First-principles data

Compound & Space group & System & Theory & Remark & Result \\
\hline
Ga2AlN3 & Cm, no. 8 & -1.5% (001) biaxial strain & MACE-MPA-0 (machine-learned potential) & - & energy relative to the unstrained cell 5.278 meV/atom; mean in-plane stress, positive in tension -5.061 GPa \\
CdZn3O4 & Amm2, no. 38 & - & WC & - & mean electron effective mass 0.11 electron masses \\
monoclinic NaOH & P2_1/m, no. 11 & - & r2SCAN & - & mean electron effective mass 0.51 electron masses \\
LaAlH6 & R-3m, no. 166 & (0001) in-plane biaxial strain of +1%, no out-of-plane cell relaxation & rSCAN & - & theoretical band gap 2.84 eV \\
argutite (GeO2) & - & +1.5% (001) biaxial strain & r2SCAN & - & energy relative to the unstrained cell 4.931 meV/atom; mean in-plane stress, positive in tension 5.877 GPa \\
BiScO3 & Pm-3m, no. 221 & at 5 GPa & PBEsol & - & density 7.934 g/cm³; mean distance to the nearest neighbour 2.156 Å; shortest distance from Bi to another atom 2.816 Å \\
MoF & Fm-3m & at 10 GPa & PET-OMat-S (machine-learned potential) & - & volume 16.4 Å³ per atom \\
MoRe3 & Pmm2, no. 25 & - & PBEsol & - & formation energy 0.13 eV per atom \\
BaSr3Si4N8 & Cm & - & revPBE+D3(BJ) & doubtful & mean electron effective mass 0.45 electron masses \\
MnCo7 & Cmm2 & - & PBE & - & volume 11.1 Å³ per atom \\
Ba2ScTaO6 & Amm2, no. 38 & - & PBEsol & - & mean electron effective mass 0.73 electron masses \\
Ca2AlNbO6 & P4/mmm, no. 123 & - & MACE-MPA-0 (machine-learned potential) & - & shear modulus (Hill average) 92.67 GPa; Young's modulus (Hill average) 237.3 GPa; elastic constant C11 358.5 GPa; elastic constant C12 100.2 GPa; elastic constant C13 103.6 GPa; elastic constant C33 294.4 GPa \\
ZrI2 & - & isolated sheet & LDA & - & electron affinity 3.86 eV \\
K2CuGaH6 & Fm-3m & at 3 GPa & PBE & - & density of states within about 0.2 eV of the Fermi level 0.115 states/eV per atom \\
half-Heusler HfPtGe & - & - & GW (G0W0@PBE) & - & theoretical band gap 1.48 eV \\
Nb2WMo3 & Cmm2, no. 35 & -1% (001) biaxial strain & SevenNet-l3i5 (machine-learned potential) & - & volume 16.5 Å³ per atom \\